{"formula": "calcium magnesium zinc selenide CaMgZn2Se4", "sg": "No. 44", "xc": "HSE06 hybrid DFT", "ρ [g/cm³]": 3.796, "mean NN distance [Å]": 2.517, "lattice parameter along the a axis [Å]": 8.460, "cell length b [Å]": 10.13, "cell length c [Å]": 10.43}
{"formula": "niobium titanium selenide NbTiSe4", "sg": "No. 65", "xc": "r2SCAN meta-GGA", "ρ [g/cm³]": 5.461, "mean NN distance [Å]": 2.518, "lattice parameter along the a axis [Å]": 8.806, "cell length b [Å]": 8.936, "cell length c [Å]": 3.529, "avg. NN distance at the Nb site (6 neighbors) [Å]": 2.577}